DFT results

- Cs2N3Br in P4/mbm: HSEsol calculated smallest direct gap 5.042 eV
- (010)-oriented HgZnS2 surface in Cm, monoclinic, 9.8 Å thick layer: HISS calculated band gap 2.61 eV